Calculations on AuAgPtPd (space group R3m) with r2SCAN yield a principal EFG component Vzz at the Au site of 6.07 ×10²¹ V/m², an asymmetry parameter of the electric field gradient at Au of 0.00, a size of the Au NMR quadrupolar coupling CQ of 80.3 MHz and an Au NQR frequency ν_NQR (highest line) of 40.1 MHz.